| Compound | Space group | System | Theory | Remark | Result |
|---|---|---|---|---|---|
| Sn3ZnO4 | Pmm2 | sheet, 2 layers | MACE-MPA-0+D3(BJ) (machine-learned potential) | - | cleaving energy 0.48 J/m² |
| triclinic Hf2S7SeSn2 | P1 | - | PBEsol | - | average nearest-neighbor distance around Se (CN = 3) 2.648 Å |
| orthorhombic Al4Cu (001) | Immm | t_film = 14.0 Å | revPBE | - | electronic DOS in a window of about ±0.2 eV centered on the Fermi energy 0.424 states/eV per atom |
| AlBAs2 | R3m | - | HSE06 | - | calculated Eg (direct) 1.469 eV |
| In5P4As | I-4m2 | (100) surface, 8.5 Å film | MACE-MPA-0+D3(BJ) (machine-learned potential) | - | surface energy per unit area 0.74 J/m² |
| orthorhombic AsGaNiPd (100) | Pmn2_1 | t_film = 7.0 Å | r2SCAN+rVV10 | - | electronic DOS in a window of about ±0.2 eV centered on the Fermi energy 0.481 states/eV per atom |
| tetragonal Al2GaInN4 | I-4 | - | LDA | - | V/N 11.5 Å3/atom |
| monoclinic MoS3Se3W2 | Cm | atomically thin sheet, 2 monolayers | PBE+D3(BJ) | - | calculated band gap 1.19 eV |
| monoclinic Cd6S3SeTe2 | Cm | - | Stillinger-Weber (force field) | - | G_VRH 29.65 GPa; E_VRH 74.80 GPa; highest Γ-point phonon frequency of the simulation cell 362.4 cm^-1; Cd6S5Se–Cd6Te5Se mixing energy (Cm endmembers as reference) 23.12 meV per atom |
| monoclinic B4N3P | Cm | O incorporated on the N sublattice (site 2 of 3), 1 in every 15 substituted | GFN1-xTB (tight binding) | - | electronic DOS in a window of about ±0.4 eV centered on the Fermi energy 0.179 states/eV per atom |
| hexagonal NbS2Te2W | P-6m2 | - | optB88-vdW | - | electronic DOS in a window of about ±0.4 eV centered on the Fermi energy 0.510 states/eV per atom |
| MgZnSnGeO6 | R3 | Cd substituting for Zn, 1 in 4 | AM05 | doubtful: it includes the strain energy of another functional's geometry | substitution energy 0.86 eV |
| tetragonal Al2CoCu | P4/mmm | - | LDA | - | V/N 11.7 Å3/atom |
| monoclinic Al2Cu2Pt (001) | C2/m | t_film = 17.8 Å | PBEsol | - | electronic DOS in a window of about ±0.2 eV centered on the Fermi energy 0.306 states/eV per atom |
| tetragonal FePdV2 (110) | P4/mmm | t_film = 7.6 Å | PBE | doubtful | mean nearest-neighbour distance 2.444 Å; geometric slab thickness excluding atomic radii 5.840 Å; separation of the closest pair of atoms 2.320 Å |
| orthorhombic IrO4Ti (100) | Cmmm | t_film = 9.5 Å | LDA | - | calculated band gap 0.00 eV |